[dielectric-dependent PBE0] amorphous P0.9Ta0.1O2.5/InP insulator-semiconductor interface (remark: a learned potential made the glass; this method failed its lab check): calculated insulator bandgap E_g = 8.407 eV
[r2SCAN+rVV10] P42/mnm TaO2(110) on P6/mmm MgB2(10-11): W_sep = 1.89 J/m^2, shortest interfacial contact distance = 1.48 Å, contact potential difference = -0.10 eV
[r2SCAN+rVV10] orthorhombic PtSi (100)/cubic Ge (111) stack: shortest interfacial contact distance = 2.36 Å, dipole potential step across the interface = -0.12 eV
[r2SCAN+rVV10] orthorhombic AuSn4 (010)/rock-salt NaI (100) stack (remark: this method failed a lab check: work of separation): W_sep = 0.32 J/m^2
[r2SCAN+rVV10 with HSE06 band edges] fcc Pd (111)/tetragonal MgF2 (101) stack (remark: this method failed a lab check: a barrier's change between two metals on one substrate): n-type Schottky barrier = 4.11 eV, p-type Schottky barrier = 5.52 eV
[r2SCAN+rVV10] monoclinic BiSe2 (100)/orthorhombic ScAlN2 (110) [wurtzite (10-10)] stack: W_sep = 1.26 J/m^2, shortest interfacial contact distance = 1.91 Å, dipole potential step across the interface = 1.86 eV
[r2SCAN with hybrid band edges] amorphous B2Ba2O5 on GaN (remark: a learned potential made the glass): valence band offset (barrier for holes from GaN into B2Ba2O5) = 0.717 eV
[r2SCAN] Sc5Si3/Si (100) stack, with segregated La: interfacial energy = 0.62 J/m^2